Relaxed structures from a DFT study of Zn on Ga's site at the Ga core of the 90° Shockley partial in GaSb (F-43m)

They can include metastable forms and reference structures, such as a clean host or a free molecule. Learned potentials proposed many of the starting structures, and made any amorphous part.

The defect in the dipole's cell (Ga287Sb288Zn, charge -1), relaxed in r2SCAN:
576
Lattice="21.2393 -21.3152 0.0118 23.7565 21.3152 -0.032 0 0 17.3492" pbc="T T T"
Sb 22.124 -18.209 0.012
Ga 24.604 -17.316 0.006
Sb 24.494 -14.657 0.007
Sb 16.976 -14.637 0.01
Ga 19.488 -13.75 0.012
Sb 11.882 -11.091 0.02
Sb 19.447 -11.087 0.009
Sb 26.923 -11.084 -0.003
Ga 21.957 -10.207 0.005
Sb 29.426 -7.568 -0.005
Sb 21.985 -7.547 0.006
Ga 24.493 -6.657 0.002
Ga 31.917 -6.705 0.016
Ga 9.302 -6.612 0.016
Ga 16.983 -6.642 0
Sb 31.964 -4.054 0.015
Sb 9.216 -3.953 0.017
Sb 24.61 -3.995 0.001
Ga 4.151 -3.1 0.018
Ga 19.652 -3.106 0
Ga 27.12 -3.097 -0.006
Sb 20.004 -0.459 -0.004
Ga 1.23 0.447 0.037
Sb 22.85 3.104 -0.004
Sb 38.351 3.064 0.006
Sb 15.506 3.235 -0.01
Ga 25.373 4.011 -0.004
Ga 40.849 4.019 -0.01
Ga 17.983 4.05 0.001
Sb 33.097 6.608 0.023
Sb 18.063 6.685 0.004
Sb 25.496 6.668 -0.002
Ga 35.629 7.529 -0.006
Ga 20.545 7.563 -0.002
Ga 28.018 7.55 0.002
Sb 13.124 10.18 -0.016
Sb 20.572 10.21 0.002
Sb 28.061 10.213 -0.001
Ga 15.607 11.045 0.025
Ga 23.058 11.109 -0.007
Ga 30.578 11.102 0.012
Sb 23.022 13.765 -0.009
Sb 30.554 13.77 -0.005
Ga 18.052 14.574 -0.014
Ga 25.514 14.659 -0.012
Sb 25.41 17.316 -0.018
Ga 20.402 18.184 -0.016
Sb 3.771 -0.447 0.097
Ga 8.62 0.41 0.07
Ga 33.073 3.914 0.069
Sb 15.582 13.682 0.067
Ga 34.463 -3.262 0.187
Ga 14.926 0.677 0.343
Sb 34.981 -0.683 0.69
Ga 12.637 0.645 1.356
Sb 37.618 -0.653 1.921
Sb 13.233 -3.866 2.011
Sb 11.874 3.151 2.023
Sb 30.625 -11.099 2.147
Ga 13.178 -6.55 2.099
Ga 15.859 -3.045 2.144
Sb 31.103 -0.497 2.121
Sb 23.727 -0.443 2.148
Ga 26.277 0.462 2.092
Ga 42.511 0.472 2.141
Ga 7.042 4.045 2.109
Ga 14.285 4.139 2.131
Ga 9.418 7.59 2.099
Ga 24.12 18.195 2.148
Sb 18.39 -18.192 2.179
Ga 20.882 -17.295 2.181
Sb 20.756 -14.642 2.176
Sb 28.192 -14.629 2.151
Ga 15.66 -13.793 2.179
Ga 23.251 -13.759 2.171
Sb 15.653 -11.105 2.17
Sb 23.204 -11.103 2.169
Ga 33.125 -10.29 2.16
Ga 10.624 -10.157 2.194
Ga 18.178 -10.207 2.18
Ga 25.695 -10.208 2.169
Sb 33.112 -7.663 2.165
Sb 25.716 -7.554 2.168
Sb 10.636 -7.461 2.179
Sb 18.213 -7.534 2.186
Ga 20.741 -6.658 2.177
Ga 28.21 -6.675 2.161
Sb 5.457 -3.966 2.196
Sb 20.865 -3.994 2.182
Sb 28.303 -4.018 2.162
Ga 38.002 -3.267 2.168
Ga 30.796 -3.155 2.187
Ga 23.392 -3.093 2.167
Ga 7.966 -3.017 2.226
Sb 16.408 -0.428 2.238
Ga 18.9 0.443 2.2
Ga 5.083 0.452 2.25
Sb 4.601 3.098 2.167
Sb 19.144 3.1 2.171
Sb 26.634 3.108 2.151
Ga 36.936 3.863 2.167
Ga 21.639 3.999 2.169
Ga 29.205 3.97 2.16
Sb 29.294 6.645 2.162
Sb 36.885 6.572 2.156
Sb 21.76 6.655 2.167
Sb 14.349 6.751 2.168
Ga 31.84 7.509 2.205
Ga 16.842 7.556 2.174
Ga 24.257 7.563 2.167
Sb 16.852 10.19 2.188
Sb 24.302 10.222 2.166
Sb 31.868 10.204 2.178
Ga 19.327 11.086 2.171
Ga 26.807 11.118 2.165
Sb 19.288 13.733 2.17
Sb 26.787 13.781 2.161
Ga 21.761 14.636 2.161
Ga 29.296 14.686 2.167
Sb 21.651 17.288 2.151
Sb 23.77 20.852 2.159
Ga 35.586 -6.816 2.276
Sb 34.288 3.011 2.291
Sb 35.559 -4.185 2.375
Sb 7.671 -0.356 2.407
Ga 33.549 0.445 2.608
Sb 12.677 -0.38 3.886
Ga 12.088 -2.974 4.232
Sb 41.223 -0.465 4.245
Ga 29.872 0.45 4.241
Ga 38.651 0.452 4.203
Ga 10.676 4.1 4.221
Sb 22.131 -18.204 4.349
Ga 24.61 -17.308 4.349
Sb 16.973 -14.652 4.342
Sb 24.484 -14.659 4.343
Ga 19.486 -13.762 4.342
Ga 26.964 -13.773 4.334
Sb 19.45 -11.101 4.341
Sb 26.908 -11.125 4.335
Ga 29.389 -10.253 4.322
Ga 14.397 -10.159 4.331
Ga 21.959 -10.217 4.338
Sb 21.991 -7.558 4.337
Sb 29.38 -7.621 4.331
Sb 14.414 -7.468 4.306
Ga 31.88 -6.85 4.334
Ga 24.493 -6.658 4.334
Sb 31.88 -4.233 4.33
Sb 24.61 -4.001 4.33
Ga 19.623 -3.086 4.348
Ga 27.113 -3.107 4.327
Sb 27.384 -0.452 4.302
Ga 1.246 0.457 4.329
Sb 15.434 3.097 4.278
Sb 22.867 3.105 4.333
Sb 38.319 3.097 4.321
Sb 8.206 3.226 4.321
Ga 17.919 3.98 4.335
Ga 25.392 4.008 4.324
Ga 40.845 4.005 4.307
Sb 18.032 6.635 4.341
Sb 10.654 6.731 4.253
Sb 25.514 6.672 4.328
Ga 20.52 7.53 4.334
Ga 35.63 7.511 4.336
Ga 13.126 7.594 4.335
Ga 28.037 7.565 4.327
Sb 13.116 10.218 4.341
Sb 20.558 10.183 4.334
Sb 28.088 10.238 4.328
Ga 23.042 11.093 4.334
Ga 30.612 11.149 4.337
Sb 23.009 13.749 4.33
Sb 30.622 13.837 4.329
Ga 18.051 14.595 4.348
Ga 25.5 14.642 4.327
Sb 25.385 17.298 4.319
Ga 20.407 18.2 4.314
Sb 11.883 -11.105 4.355
Ga 16.96 -6.607 4.353
Ga 9.392 -6.493 4.358
Sb 39.214 -4.072 4.362
Sb 17.05 -3.936 4.363
Sb 9.416 -3.784 4.358
Ga 4.115 -3.115 4.351
Sb 3.752 -0.457 4.351
Sb 19.993 -0.439 4.419
Ga 15.161 0.425 4.395
Ga 22.54 0.454 4.357
Sb 30.433 3.066 4.357
Sb 33.092 6.596 4.406
Ga 15.616 11.029 4.366
Sb 15.601 13.656 4.407
Ga 34.29 -3.288 4.541
Ga 33.055 3.9 4.466
Ga 8.79 0.657 4.679
Sb 33.802 -0.694 5.063
Ga 11.068 0.644 5.698
Sb 31.152 -0.668 6.261
Sb 37.664 -0.503 6.436
Ga 42.488 0.455 6.419
Sb 11.814 3.135 6.375
Ga 9.43 7.567 6.444
Sb 18.362 -18.205 6.513
Ga 20.862 -17.309 6.517
Sb 20.742 -14.652 6.517
Sb 28.189 -14.618 6.52
Ga 23.24 -13.771 6.515
Ga 15.708 -13.744 6.51
Sb 15.679 -11.076 6.494
Sb 23.192 -11.113 6.512
Sb 30.63 -11.109 6.487
Ga 33.116 -10.256 6.522
Ga 10.625 -10.164 6.523
Ga 18.2 -10.197 6.508
Ga 25.682 -10.221 6.5
Sb 25.697 -7.571 6.505
Sb 33.107 -7.629 6.53
Sb 10.636 -7.469 6.524
Sb 18.234 -7.536 6.503
Ga 20.757 -6.659 6.505
Ga 28.19 -6.71 6.502
Ga 13.174 -6.552 6.495
Sb 28.253 -4.066 6.504
Sb 5.43 -4 6.51
Sb 20.882 -4.001 6.501
Sb 13.22 -3.862 6.488
Ga 30.742 -3.269 6.479
Ga 37.961 -3.168 6.511
Ga 23.407 -3.1 6.502
Ga 7.927 -3.046 6.507
Sb 23.757 -0.452 6.513
Ga 26.261 0.479 6.492
Sb 4.598 3.112 6.511
Sb 19.125 3.09 6.507
Sb 26.616 3.123 6.503
Ga 14.301 3.996 6.465
Ga 21.633 3.987 6.498
Ga 29.166 4.008 6.496
Ga 37.041 3.991 6.527
Ga 7.048 4.061 6.522
Sb 14.326 6.647 6.484
Sb 21.755 6.648 6.502
Sb 29.28 6.672 6.506
Sb 36.952 6.659 6.503
Ga 16.811 7.519 6.511
Ga 24.257 7.547 6.497
Ga 31.817 7.549 6.541
Sb 16.839 10.162 6.532
Sb 24.299 10.207 6.499
Sb 31.86 10.229 6.516
Ga 19.321 11.056 6.503
Ga 26.804 11.099 6.497
Sb 19.296 13.702 6.5
Sb 26.775 13.76 6.493
Ga 21.759 14.642 6.497
Ga 29.281 14.657 6.492
Sb 21.653 17.3 6.488
Ga 24.125 18.206 6.487
Sb 23.793 20.868 6.461
Ga 35.594 -6.805 6.58
Sb 35.566 -4.173 6.648
Ga 15.815 -3.007 6.556
Sb 7.336 -0.431 6.606
Ga 4.855 0.449 6.556
Ga 18.682 0.447 6.581
Sb 34.52 3.064 6.636
Sb 16.084 -0.348 6.738
Ga 35.237 0.491 6.944
Sb 11.063 -0.414 8.204
Ga 30.135 0.452 8.544
Sb 14.449 -7.52 8.639
Ga 11.714 -3.003 8.559
Sb 27.55 -0.455 8.596
Sb 41.384 -0.466 8.628
Ga 38.901 0.437 8.557
Sb 30.471 3.094 8.637
Ga 10.689 4.075 8.571
Sb 10.646 6.704 8.612
Sb 22.123 -18.207 8.687
Ga 24.602 -17.313 8.69
Sb 24.491 -14.655 8.682
Sb 16.976 -14.638 8.686
Ga 19.488 -13.75 8.689
Ga 26.959 -13.72 8.676
Sb 11.883 -11.093 8.696
Sb 19.447 -11.088 8.685
Sb 26.921 -11.078 8.672
Ga 14.409 -10.194 8.666
Ga 21.957 -10.207 8.681
Ga 29.414 -10.213 8.656
Sb 29.426 -7.566 8.67
Sb 21.986 -7.547 8.682
Ga 24.493 -6.657 8.677
Ga 31.916 -6.704 8.691
Ga 9.305 -6.616 8.693
Ga 16.986 -6.645 8.674
Sb 31.964 -4.052 8.69
Sb 39.206 -4.101 8.655
Sb 9.213 -3.954 8.696
Sb 17.108 -3.985 8.671
Sb 24.611 -3.995 8.678
Ga 4.147 -3.101 8.693
Ga 19.657 -3.108 8.674
Ga 27.12 -3.096 8.669
Sb 20.02 -0.462 8.673
Ga 1.223 0.448 8.705
Ga 22.528 0.457 8.656
Sb 8.267 3.104 8.663
Sb 22.853 3.105 8.672
Sb 38.351 3.065 8.681
Sb 15.516 3.23 8.676
Ga 33.072 3.913 8.744
Ga 25.375 4.012 8.671
Ga 40.849 4.018 8.665
Ga 17.991 4.052 8.675
Sb 33.097 6.607 8.699
Sb 18.064 6.685 8.68
Sb 25.498 6.669 8.673
Ga 13.129 7.546 8.651
Ga 35.629 7.527 8.669
Ga 20.546 7.564 8.672
Ga 28.02 7.551 8.677
Sb 13.123 10.176 8.658
Sb 20.572 10.21 8.677
Sb 28.062 10.214 8.674
Ga 15.605 11.042 8.7
Ga 23.058 11.109 8.668
Ga 30.58 11.102 8.687
Sb 15.581 13.679 8.742
Sb 23.021 13.764 8.665
Sb 30.555 13.77 8.671
Ga 18.051 14.573 8.66
Ga 25.513 14.658 8.663
Sb 25.407 17.314 8.656
Ga 20.401 18.183 8.659
Sb 3.76 -0.448 8.767
Ga 8.586 0.42 8.758
Ga 34.463 -3.262 8.862
Ga 14.946 0.668 9.004
Sb 34.981 -0.683 9.367
Ga 12.666 0.64 10.011
Sb 37.619 -0.653 10.596
Sb 13.231 -3.862 10.682
Sb 11.877 3.135 10.707
Sb 28.192 -14.623 10.825
Ga 23.252 -13.76 10.85
Sb 15.653 -11.105 10.847
Sb 23.204 -11.103 10.846
Sb 30.627 -11.105 10.82
Ga 33.125 -10.29 10.834
Ga 25.694 -10.207 10.847
Sb 33.113 -7.663 10.839
Sb 25.716 -7.554 10.845
Ga 28.209 -6.674 10.837
Ga 13.177 -6.546 10.764
Sb 28.302 -4.017 10.838
Ga 38.002 -3.268 10.842
Ga 23.391 -3.093 10.843
Ga 15.856 -3.039 10.814
Sb 31.102 -0.496 10.796
Sb 23.728 -0.443 10.826
Ga 26.277 0.462 10.769
Ga 42.514 0.471 10.816
Sb 4.605 3.1 10.844
Sb 19.144 3.102 10.848
Sb 26.634 3.108 10.827
Ga 36.935 3.862 10.843
Ga 21.638 4 10.844
Ga 29.204 3.97 10.835
Ga 7.046 4.054 10.812
Ga 14.284 4.133 10.815
Sb 29.294 6.645 10.837
Sb 36.885 6.572 10.831
Sb 14.348 6.746 10.845
Sb 21.76 6.656 10.841
Ga 9.422 7.581 10.78
Ga 24.257 7.563 10.841
Sb 24.302 10.222 10.84
Ga 19.326 11.085 10.846
Ga 26.806 11.118 10.84
Sb 19.288 13.732 10.844
Sb 26.786 13.78 10.836
Ga 21.761 14.636 10.836
Ga 29.294 14.686 10.843
Sb 21.652 17.289 10.825
Ga 24.121 18.195 10.824
Sb 23.775 20.854 10.835
Sb 18.39 -18.192 10.854
Ga 20.883 -17.295 10.858
Sb 20.756 -14.643 10.852
Ga 15.66 -13.793 10.855
Ga 10.623 -10.155 10.869
Ga 18.178 -10.206 10.856
Sb 10.636 -7.46 10.857
Sb 18.212 -7.534 10.863
Ga 20.741 -6.658 10.853
Sb 5.455 -3.967 10.87
Sb 20.864 -3.994 10.86
Ga 30.796 -3.155 10.862
Ga 7.96 -3.012 10.905
Sb 16.418 -0.426 10.912
Ga 18.905 0.446 10.868
Ga 5.078 0.451 10.914
Ga 31.839 7.51 10.88
Ga 16.84 7.555 10.85
Sb 16.852 10.188 10.863
Sb 31.868 10.205 10.854
Ga 35.586 -6.817 10.951
Sb 35.56 -4.186 11.05
Sb 34.287 3.011 10.966
Sb 7.656 -0.356 11.091
Ga 33.548 0.445 11.284
Sb 12.641 -0.359 12.529
Ga 12.095 -2.946 12.898
Sb 41.227 -0.464 12.92
Ga 29.871 0.45 12.917
Ga 38.654 0.452 12.878
Ga 10.675 4.072 12.926
Sb 10.657 6.71 12.928
Sb 22.133 -18.205 13.025
Ga 24.614 -17.313 13.027
Sb 16.973 -14.651 13.018
Sb 24.487 -14.662 13.018
Ga 19.486 -13.762 13.018
Ga 26.967 -13.775 13.012
Sb 11.883 -11.102 13.03
Sb 19.449 -11.101 13.017
Sb 26.909 -11.127 13.01
Ga 29.39 -10.256 12.995
Ga 14.395 -10.152 13.005
Ga 21.959 -10.217 13.014
Sb 21.99 -7.558 13.014
Sb 29.381 -7.623 13.004
Sb 14.409 -7.46 12.978
Ga 31.88 -6.851 13.008
Ga 24.492 -6.658 13.01
Ga 16.956 -6.602 13.028
Ga 9.39 -6.478 13.031
Sb 31.881 -4.234 13.005
Sb 39.216 -4.071 13.037
Sb 24.608 -4.001 13.006
Sb 17.041 -3.93 13.039
Sb 9.421 -3.772 13.034
Ga 4.117 -3.111 13.028
Ga 19.615 -3.082 13.023
Ga 27.112 -3.107 13.002
Sb 3.763 -0.453 13.03
Sb 27.383 -0.452 12.978
Ga 15.125 0.409 13.049
Ga 1.255 0.456 13.005
Ga 22.533 0.454 13.034
Sb 15.425 3.089 12.962
Sb 22.864 3.105 13.008
Sb 30.433 3.066 13.032
Sb 38.32 3.097 12.995
Sb 8.212 3.177 12.989
Ga 17.907 3.977 13.009
Ga 25.39 4.008 12.999
Ga 40.845 4.005 12.983
Sb 18.031 6.633 13.016
Sb 25.513 6.672 13.003
Ga 20.518 7.529 13.008
Ga 35.63 7.513 13.011
Ga 13.122 7.593 13.011
Ga 28.036 7.566 13.001
Sb 13.116 10.217 13.014
Sb 20.557 10.183 13.008
Sb 28.088 10.239 13.002
Ga 15.616 11.028 13.041
Ga 23.042 11.093 13.009
Ga 30.611 11.153 13.012
Sb 23.01 13.749 13.005
Sb 30.623 13.84 13.004
Ga 18.051 14.596 13.022
Ga 25.5 14.644 13.002
Sb 25.388 17.299 12.994
Ga 20.409 18.2 12.989
Sb 19.984 -0.436 13.096
Ga 33.055 3.901 13.141
Sb 33.092 6.597 13.081
Sb 15.602 13.656 13.081
Ga 34.29 -3.289 13.215
Ga 8.923 0.599 13.323
Sb 33.802 -0.695 13.738
Zn 11.144 0.619 14.401
Sb 31.152 -0.669 14.936
Sb 37.664 -0.503 15.11
Ga 42.493 0.455 15.095
Sb 11.824 3.095 15.066
Ga 14.271 4.012 15.136
Ga 9.434 7.564 15.113
Sb 23.801 20.87 15.139
Sb 18.363 -18.205 15.188
Ga 20.863 -17.31 15.191
Sb 20.744 -14.653 15.191
Sb 28.196 -14.631 15.192
Ga 23.242 -13.772 15.188
Ga 15.707 -13.74 15.185
Sb 15.676 -11.07 15.169
Sb 23.193 -11.115 15.186
Sb 30.631 -11.112 15.16
Ga 33.116 -10.257 15.195
Ga 10.624 -10.158 15.197
Ga 18.198 -10.194 15.182
Ga 25.683 -10.223 15.176
Sb 25.698 -7.573 15.18
Sb 33.108 -7.629 15.204
Sb 10.634 -7.463 15.196
Sb 18.23 -7.532 15.177
Ga 20.754 -6.656 15.18
Ga 28.19 -6.712 15.175
Ga 13.169 -6.536 15.167
Sb 28.253 -4.068 15.178
Sb 5.436 -3.995 15.185
Sb 20.877 -3.998 15.175
Sb 13.205 -3.847 15.167
Ga 30.742 -3.271 15.153
Ga 37.961 -3.168 15.185
Ga 23.403 -3.1 15.176
Ga 7.928 -3.027 15.185
Ga 15.799 -3 15.232
Sb 23.751 -0.451 15.189
Ga 4.88 0.441 15.238
Ga 26.257 0.479 15.168
Sb 4.607 3.105 15.184
Sb 19.117 3.09 15.181
Sb 26.615 3.123 15.178
Ga 7.064 4.044 15.179
Ga 21.627 3.985 15.172
Ga 29.165 4.008 15.171
Ga 37.041 3.992 15.202
Sb 21.753 6.647 15.176
Sb 14.334 6.658 15.157
Sb 29.279 6.672 15.18
Sb 36.952 6.66 15.177
Ga 16.815 7.527 15.185
Ga 24.254 7.547 15.171
Ga 31.817 7.55 15.216
Sb 16.843 10.168 15.207
Sb 24.298 10.207 15.174
Sb 31.86 10.231 15.19
Ga 19.324 11.06 15.178
Ga 26.803 11.1 15.172
Sb 19.298 13.706 15.175
Sb 26.775 13.761 15.168
Ga 21.762 14.645 15.171
Ga 29.28 14.663 15.165
Sb 21.656 17.303 15.163
Ga 24.128 18.208 15.162
Ga 35.594 -6.805 15.254
Sb 35.566 -4.174 15.323
Sb 7.362 -0.414 15.258
Ga 18.658 0.449 15.253
Sb 34.52 3.064 15.31
Sb 16.055 -0.341 15.408
Ga 35.236 0.491 15.618
Sb 11.091 -0.411 16.874
Ga 38.901 0.436 17.232
Ga 30.135 0.452 17.218
Ga 10.702 4.09 17.219
Ga 26.964 -13.729 17.344
Ga 14.407 -10.188 17.342
Ga 29.414 -10.214 17.328
Sb 14.444 -7.512 17.312
Sb 39.206 -4.1 17.33
Sb 17.103 -3.982 17.342
Ga 11.71 -2.978 17.257
Sb 27.55 -0.455 17.27
Sb 41.384 -0.466 17.302
Ga 22.517 0.456 17.331
Sb 8.285 3.097 17.328
Sb 30.472 3.094 17.311
Sb 10.646 6.715 17.288
Ga 13.13 7.552 17.321
